Within DFT-r2SCAN, the tetragonal FrTl2Cl3(100) surface (I4/mmm) (4.7 Å film) is found to have a surface energy of 0.13 J/m2.
the hexagonal SrPt3Si2(10-10) surface (P6_3/mmc) (7.2 Å film) was studied in DFT-r2SCAN, where its surface energy equals 1.47 J/m2.
the tetragonal Zr8Cu(100) surface (I4/mmm) (4.7 Å film) was studied in DFT-PBEsol, where its surface energy equals 1.86 J/m2.
Within N12, the tetragonal YAg2Al2(110) surface (P4/nmm) (4.2 Å film) (remark: doubtful: it includes the strain energy of another functional's geometry) is found to have a surface energy of 1.35 J/m2.
the orthorhombic Zr2Co2Sn(100) surface (Cmmm) (3.9 Å film) was studied in DFT-PBEsol, where its surface energy equals 1.92 J/m2.
Within DFT-r2SCAN, the orthorhombic ScPt2Si(010) surface (Cmcm) (14.6 Å film) is found to have a surface energy of 1.94 J/m2.
The (101) surface of BaBiS2F (P4/nmm) (11.8 Å film) was studied in DFT (LDA) (remark: doubtful: it includes the strain energy of another functional's geometry), where its surface energy equals 0.73 J/m2.
the rhombohedral RhNiCu2(11-20) surface (R-3m) (3.9 Å film) was studied in PET-OMat-S (machine-learned potential), where its surface energy equals 2.03 J/m2.
Within r2SCAN+D3(BJ)-ATM+SOC, the orthorhombic CsHg2InSe4(100) surface (I222) (13.7 Å film) (remark: doubtful: it includes the strain energy of another functional's geometry) is found to have a surface energy of 0.39 J/m2.
Within WC, the (010) surface of HfZr2Rh2NiAl3 (Amm2) (12.1 Å film) (remark: doubtful: it includes the strain energy of another functional's geometry) is found to have a surface energy of 2.32 J/m2.
Within DFT-r2SCAN, the rhombohedral MgCoO3(0001) surface (R-3) (4.5 Å film) is found to have a surface energy of 1.22 J/m2.
Within HSEsol, the tetragonal TiNi3Al4(100) surface (I4/mmm) (3.9 Å film) (remark: doubtful: it includes the strain energy of another functional's geometry) is found to have a surface energy of 1.89 J/m2.
Within DFT-PBEsol, the tetragonal vanadium(III) oxyfluoride(001) surface (P4_12_12) (6.1 Å film) is found to have a surface energy of 1.22 J/m2.
Within DFT-r2SCAN, the (11-20) surface of CoCu3In6 (P3m1) (4.5 Å film) is found to have a surface energy of 0.79 J/m2.
Within PET-OMAD-S (machine-learned potential), the hexagonal MgGa2(0001) surface (P6_3/mmc) (3.4 Å film) is found to have a surface energy of 1.40 J/m2.
Within DFT (LDA), the (010) surface of In3AsS3 (Cm) (6.1 Å film) (remark: doubtful: it includes the strain energy of another functional's geometry) is found to have a surface energy of 0.55 J/m2.